crystal & space group & system & functional & remark & result \\
\hline
Mg$_{2}$PbS$_{3}$ & P$\bar{3}$m1 & - & r2SCAN & - & volume 20.4 Å^3/atom \\
BeCdZn$_{2}$O$_{4}$ & R3m & - & PBEsol & doubtful: the cell is unstable against strain in DFT & elastic tensor component C$_{11}$ 113.8 GPa; elastic tensor component C$_{12}$ 150.2 GPa; elastic tensor component C$_{13}$ 105.2 GPa; elastic tensor component C$_{33}$ 318.9 GPa; elastic tensor component C$_{44}$ 19.48 GPa \\
YMgRh$_{2}$Ge$_{2}$ & P$\bar{3}$m1 & - & AM05 & - & volume 17.0 Å^3/atom \\
ScSbSe & P4/nmm & +4.5% uniaxial strain along [001] & MACE-MPA-0 (machine-learned potential) & without LO-TO splitting & highest phonon wavenumber at q = 0 (without LO–TO splitting) 196 cm⁻¹ \\
orthorhombic nickel monogermanide & Pnma & -2% (001) biaxial strain & HSE06 & - & near-Fermi-level density of states (DOS, window half-width ≈ 0.2 eV) 0.207 states/eV per atom; average in-plane stress (tensile positive) -5.854 GPa \\
scandium oxide fluoride & Pnma & - & PBEsol & - & θ$_{D}$ from elastic constants 617.9 K \\
Sr$_{3}$BeN$_{2}$O & P4/mmm & - & HSE06 & - & elastic tensor component C$_{13}$ 43.67 GPa; elastic tensor component C$_{33}$ 177.8 GPa; elastic tensor component C$_{44}$ 16.63 GPa; Poisson's ratio (Voigt–Reuss–Hill average) 0.310; polycrystalline longitudinal sound velocity 5.406 km/s; polycrystalline transverse sound velocity 2.835 km/s \\
TiFe$_{2}$Al & Fm$\bar{3}$m & - & PET-OMat-S (machine-learned potential) & - & heat of formation -0.45 eV per atom \\
TaTi2MoP4 & Pmm2 & - & LDA & - & volume 14.7 Å^3/atom \\
Ti$_{2}$Co$_{3}$NiAl$_{6}$ & I4mm & 6 GPa & PET-OMAD-S (machine-learned potential) & - & volume 12.3 Å^3/atom \\
CsBrF$_{2}$ & Pnnm & 2 GPa & HSE06 & - & theoretical energy band gap 5.23 eV \\
Ag$_{2}$HgGeSe$_{3}$Te & Cm & 3 GPa & r2SCAN+SOC & doubtful: the gap is so narrow that the bands may be crossed or inverted & theoretical energy band gap 0.06 eV \\
Cs2LiBiCl6 & Fm-3m & - & PBEsol & - & heat of formation -1.66 eV per atom \\
ordered Pd$_{2}$In$_{0.5}$Ga$_{0.5}$Al$_{2}$ & C2/m & 6 GPa & r2SCAN & - & a-axis lattice constant 12.62 Å; b 4.242 Å; lattice parameter c 7.390 Å; ρ 7.430 g/cm3; avg. NN distance r$_{NN}$ 2.485 Å; shortest center-to-vertex distance in the Al coordination polyhedron 2.455 Å \\
ordered CdS$_{0.2}$Te$_{0.8}$ & I$\bar{4}$ & - & HSE06 & - & volume 33.1 Å^3/atom \\
BaLaAgS$_{3}$ & Cmcm & under uniaxial strain of +1.5% in the [001] direction & r2SCAN & - & theoretical energy band gap 2.20 eV \\
ZrPd$_{8}$ & I4/mmm & - & PET-OMat-S (machine-learned potential) & - & elastic tensor component C$_{44}$ 80.08 GPa; maximum zone-centre phonon frequency ω$_{max}$ of the modelled cell 190.2 cm⁻¹; Poisson's ratio (Voigt–Reuss–Hill average) 0.346; polycrystalline longitudinal sound velocity 4.612 km/s; polycrystalline transverse sound velocity 2.236 km/s; θ$_{D}$ from elastic constants 298.2 K \\
Cd$_{6}$HgSe$_{3}$Te$_{4}$ & R3m & - & PBEsol & without LO-TO splitting & highest phonon wavenumber at q = 0 (without LO–TO splitting) 185 cm⁻¹ \\
MoSn$_{3}$S$_{6}$Se$_{2}$ & C2/m & - & PBEsol & - & θ$_{D}$ from elastic constants 243.7 K \\
In$_{2}$GaAl$_{3}$Sb$_{6}$ & P31m & - & SevenNet-l3i5 (machine-learned potential) & - & softest optical mode frequency at q = 0 (negative if unstable) 41.02 cm⁻¹ \\
Ta$_{3}$Rh$_{5}$ & Cmmm & - & PBEsol & without LO-TO splitting & highest phonon wavenumber at q = 0 (without LO–TO splitting) 214 cm⁻¹ \\
zirconium(IV) selenide & P2$_{1}$/m & - & r2SCAN & without LO-TO splitting & highest phonon wavenumber at q = 0 (without LO–TO splitting) 238 cm⁻¹ \\
ordered HgSn$_{0.5}$Si$_{0.5}$As$_{2}$ & I$\bar{4}$ & - & PET-OMAD-S (machine-learned potential) & - & G$_{VRH}$ 24.29 GPa; aggregate Young's modulus Y (VRH) 64.12 GPa; elastic tensor component C$_{11}$ 82.03 GPa; elastic tensor component C$_{12}$ 50.12 GPa; elastic tensor component C$_{13}$ 48.35 GPa; elastic tensor component C$_{33}$ 76.36 GPa \\
InAuO$_{2}$ & P6$_{3}$/mmc & - & SevenNet-0 (machine-learned potential) & - & volume 15.4 Å^3/atom \\